Calculated properties

| Compound | System | Functional | Remark | Nearest-neighbor distance from the molecule's H to surface Ti [Å] | z(Hf, precursor) − z(top heavy atom, undisturbed layer) [Å] | net Bader charge on the adsorbed molecule [e] |
|---|---|---|---|---|---|---|
| clean (100) surface of TiN | tetrakis(dimethylamido)hafnium adsorbed on a full inhibitor layer of trimethoxy(propyl)silane (bound by Si(nPr)(OMe)3 → SiC5H13O2* + CH3O*; 1.7 per nm²), less one molecule per cell,, surface cell area 1.78 nm² | r2SCAN+rVV10 | its electronic state is in doubt | 2.24 | 1.0 | -0.03 |